DFT results

Crystal & Case & Theory & E$_{HOMO}$ (slab, vs. vacuum, before reaction) [eV] & Vacuum-aligned lowest empty level of the slab before the surface reaction [eV] & Change in the slab's outward dipole per supercell on going from the initial surface to the saddle point [e Å] \\
\hline
low-cristobalite SiO$_2$(101) carrying 4.9 single (Q³) SiOH groups per 100 Å² & reaction O-GaMe2* + MeNH2 → O-GaMe(NHMe)* + CH4 (co-reactant's ligand exchange; following O-H* + GaMe3 → O-GaMe2* + CH4; the grafted Ga is bonded to one O and one OH of the surface), 1.63 nm² supercell & r²SCAN+rVV10 & -6.75 & -1.49 & 0.68 \\